Simulation summary

Si self-diffusion along the Σ5 (310)[001] symmetric tilt grain boundary in diamond-cubic Si (Q = 0) was studied in r2SCAN (remark: not checked against measurements; not relaxed in its magnetic state; a lower path may exist), where its activation energy difference relative to bulk diffusion, along the easiest direction equals -1.05 eV.

A Si atom (bonded to 3 O at 1.61 to 1.66 Å and 1 Si at 2.41 Å; 1.3 Å from the defect's centre; 3.6 Å into the amorphous SiO2 from the interface at the Si face (0001) of 4H-SiC) at an O vacancy (charge +2; 2.7 Å into the amorphous SiO2 from the interface at the Si face (0001) of 4H-SiC) in a stack of SiO2/4H-SiC structure with polar interfaces was studied in PBEsol ΔSCF on HSE06 geometries (remark: atoms' shifts narrowly missed their lab check; one small model of the interface; the frozen core made Si's shifts 12% too large in test molecules; includes this model's interface dipole), where its final-state term of ΔBE(Si 2p) vs. avg. BE inside defect-free 4H-SiC equals 1.09 eV.

Within ωB97M-V/SMD//B3LYP-D4 with no outer waters, the aqueous conversion of [Ge(C4H5O5)(OH)3] (tetrahedral, singlet, ligand bound by 1 alcohol O, protonated at carboxyl O ×2) to [Ge(C4H4O5)(OH)2(H2O)2] (octahedral, singlet, ligand bound by 1 alcohol O and 1 carboxyl O, protonated at carboxyl O) (balanced by liquid water; ligand, in any protonation state: L-malate) (remark: not checked against measurements) is found to have a ΔG° at 25 °C of 19.4 kJ mol⁻¹.

the cleavage of the Si-H bond of Si(GeH3)3-H (a cluster model of SiGe) by HF2⁻ with NH4⁺ in aqueous solution (3 extra explicit H2O, [preassociated etchant] = 1 M, associative mechanism) was studied in LC-ωPBE-D3(BJ)/SMD//B3LYP-D4 (remark: this method missed its lab check), where its activation free energy at 25 °C (largest rise from the reactants or any earlier minimum) equals 91.7 kJ mol⁻¹ and its base-10 logarithm of the per-bond Eyring rate in s⁻¹ at 25 °C and a pre-associated etchant concentration of 1 mol L⁻¹ equals -3.3.

A Zn atom (bonded to 4 O at 1.94 to 2.03 Å) (the higher in coupling of 2 such) in a-Ga-Zn-O (cation ratio Ga:Zn = 1:5) (melt-quench model no. 5, without defects) was studied in LAK on r2SCAN geometries (remark: such values missed their lab check; a learned potential made the glass), where its ⁶⁷Zn NQCC (C_Q) equals 24.3 MHz.

Within binary-encounter-Bethe (BEB) theory on G0W0 levels//ωB97X-D3(BJ), gaseous IrI3 (name: iridium triiodide) (remark: not checked against measurements; a ground state's spin is unsure) is found to have a maximum total EI cross section of 23.6 Å² and an electron energy at the peak of the ionisation cross section of 56 eV.

Within LAK on r2SCAN geometries, a Ga atom (bonded to 5 O at 1.88 to 2.05 Å) in a-In-Ga-O (cation ratio In:Ga = 3:1) (melt-quench model no. 6, without defects) (remark: such values missed their lab check; a learned potential made the glass; the sign means little, as η is near 1) is found to have a gallium-71 quadrupolar coupling C_Q of -19.9 MHz.

Within r2SCAN, a Zn atom (bonded to 4 O; to 5 O without the defect; 2.26 Å from the defect) at interstitial H (charge +1; as a hydroxyl; nearest metals Zn at 2.3 Å, In at 2.6 Å, In at 2.7 Å, In at 2.8 Å and In at 3.0 Å) in a-In-Zn-O (cation ratio In:Zn = 2:1) (remark: not checked against measurements; a learned potential made the glass; without the cell's charged background, about 0.2 eV higher per unit of positive charge; with the core hole its sign may differ) is found to have an initial-state ΔBE(Zn 1s) vs. the Zn mean in the defect-free film of 0.10 eV and a ΔEB(Zn 1s, initial state) with respect to the same site in the defect-free cell of 0.36 eV.

Within G0W0@ωB97X-D3(BJ)//ωB97X-D3(BJ), gaseous MoCl5(hmds) (name: (bis(trimethylsilyl)amido)pentachloromolybdenum) (remark: not checked against measurements) is found to have a binding energy of occupied level 25 counted down from the HOMO, degenerate levels counted once of 23.9 eV, a binding energy of occupied level 26 counted down from the HOMO, degenerate levels counted once of 24.2 eV, a binding energy of occupied level 27 counted down from the HOMO, degenerate levels counted once of 24.6 eV and a binding energy of occupied level 28 counted down from the HOMO, degenerate levels counted once of 25.7 eV.

He migration by the interstitial mechanism in WC (space group P-6m2) (in the fastest direction, along [001]) was studied in RPBE + harmonic transition-state theory on rescaled r2SCAN geometries and vibrations (remark: not checked against measurements), where its common logarithm of the diffusion constant in m² s⁻¹ at 100 °C equals -18.2, its common logarithm of the diffusion constant in m² s⁻¹ at 400 °C equals -12.9, its common logarithm of the diffusion constant in m² s⁻¹ at 800 °C equals -10.4, its diffusion activation energy Q (from the slope of the Arrhenius plot at 400 °C) equals 0.88 eV and its common logarithm of the diffusion frequency factor D₀ in m²/s at 400 °C equals -6.3.

Interstitial Zn diffusion in trigonal V2N (space group P-31m, trigonal) was studied in r2SCAN, where its Bader atomic charge of zinc in the transition-state configuration equals -0.37 e, its local magnetic moment on Zn in the transition state equals 0 μB, its saddle-point relaxation volume equals 13.3 Å³, its minimum Zn-V distance at the transition state equals 2.13 Å and its minimum Zn-N distance at the transition state equals 2.50 Å.

Within LAK on r2SCAN geometries, an O atom (bonded to 2 In and 1 Zn; to 2 In and 2 Zn without the defect; 2.77 Å from the defect) at an O vacancy holding one H (charge +1; as H on metal; the missing O was bonded to 2 In and 1 Zn; nearest metals Zn at 2.0 Å, In at 2.1 Å, In at 2.5 Å, Zn at 2.8 Å and Zn at 3.2 Å) in amorphous In-Zn oxide (In:Zn = 1:5) (remark: such values missed their lab check; a learned potential made the glass) is found to have an electric quadrupole coupling constant C_Q of the O-17 nucleus of -2.10 MHz.